Computed values

With r2SCAN+rVV10, we obtain for C2H9Cl2N5 (P21/c, No. 14) a hole effective mass at 2° from the normal to the ab plane of 12 mₑ and a m* of holes at 2° from the a-axis of 42 mₑ.

With r2SCAN+rVV10, we obtain for C12H16N2OS (P-1, No. 2) a hole effective mass at 13° from [101] of 16 mₑ.

Calculations on Cr2GaInO6 (R3, No. 146) with r2SCAN+U yield a hole effective mass in the ab plane of 5.5 mₑ and a mh* along c of 2.8 mₑ.

Calculations on Mn8O10Cl3 (P1, No. 1) with r2SCAN+U yield a hole eff. mass (4° from c) of 14 mₑ.

Calculations on C14H19N3 (P21, No. 4) with r2SCAN+rVV10 yield an effective hole mass parallel to b of 4.3 mₑ and a mh* along a of 5.5 mₑ.

With r²SCAN, we obtain for Ag3Mg2SbO6 (P3112) a hole effective mass in the ab plane of 1.9 mₑ and a mh* along c of 1.8 mₑ.

Calculations on Ba4Lu6O13 (Iba2) with r²SCAN yield a mh* along c of 0.71 mₑ and a mh* along a of 0.96 mₑ.

With r²SCAN, we obtain for PtF4 (Fdd2, No. 43) an effective hole mass parallel to b of 9.5 mₑ, a mh* along a of 13 mₑ and a mh* along c of 15 mₑ.

With r2SCAN+U, we obtain for CrNa4O4 (P-1, No. 2) an effective hole mass along a direction 12 degrees from the crystallographic b axis of 4.5 mₑ, a hole mass 16° off the bc-plane normal of 8.9 mₑ and a hole effective mass at 6° from the normal to the ab plane of 16 mₑ.

With r²SCAN, we obtain for MgSrO2 (Pnma, No. 62) a mh* along a of 0.95 mₑ, an effective hole mass parallel to b of 14 mₑ and a mh* along c of 15 mₑ.

With r²SCAN, we obtain for Sn4Sr4O11 (P1, No. 1) a hole effective mass at 7° from [1−10] of 0.54 mₑ, a hole effective mass at 7° from [110] of 0.89 mₑ and an effective hole mass along the ab-plane normal of 11 mₑ.

Calculations on SrFeO2I (C2/m) with r2SCAN+U yield an effective hole mass parallel to b of 0.34 mₑ and a mh* along a of 11 mₑ.

With r2SCAN+rVV10, we obtain for V2Ra3S8 (R-3m, No. 166) a hole effective mass in the ab plane of 0.92 mₑ and a mh* along c of 1.8 mₑ.

With r²SCAN, we obtain for PdRb2PoO6 (P-3m1, No. 164) a hole effective mass in the ab plane of 12 mₑ and a mh* along c of 3.1 mₑ.

Calculations on IrRhTi2Sb2 (Pm, No. 6) with r²SCAN yield a hole mass 9° off the bc-plane normal of 0.99 mₑ and an effective hole mass at right angles to that direction of 0.98 mₑ.

With r²SCAN, we obtain for Ag2TiGeO5 (Cmc21) a mh* along a of 1.1 mₑ, an effective hole mass parallel to b of 5.7 mₑ and a mh* along c of 17 mₑ.

Calculations on Ag4NaF7 (P1, No. 1) with r²SCAN yield an effective hole mass along a direction 8 degrees from the crystallographic b axis of 5.7 mₑ, a hole mass 8° off the bc-plane normal of 21 mₑ and a hole effective mass at 4° from the normal to the ab plane of 34 mₑ.

With r²SCAN, we obtain for HfBaS3 (P4/mbm, No. 127) a hole effective mass in the ab plane of 1.4 mₑ and a mh* along c of 0.44 mₑ.

Calculations on C8H6N4O8 (P21/c, No. 14) with r2SCAN+rVV10 yield a mh* along a of 2.9 mₑ and an effective hole mass along the ab-plane normal of 47 mₑ.

With r²SCAN, we obtain for W2CuTmO8 (P2/c, No. 13) a hole eff. mass (11° from c) of 1.6 mₑ, a hole mass 11° off the bc-plane normal of 4.1 mₑ and an effective hole mass parallel to b of 8.5 mₑ.

With r2SCAN+rVV10, we obtain for VSO4F3 (Pbcn, No. 60) an effective hole mass parallel to b of 4.1 mₑ and a mh* along c of 5.6 mₑ.

With r²SCAN, we obtain for AlLaGe2O7 (P21/c, No. 14) a mh* along a of 1.5 mₑ, an effective hole mass parallel to b of 3.3 mₑ and an effective hole mass along the ab-plane normal of 30 mₑ.

Calculations on MgMn2O9P2 (Pnma, No. 62) with r2SCAN+U yield an effective hole mass parallel to b of 1.1 mₑ, a mh* along a of 16 mₑ and a mh* along c of 26 mₑ.

Calculations on Rb4CuCo2O7 (P-1) with r2SCAN+U yield a hole effective mass at 2° from [011] of 3.9 mₑ.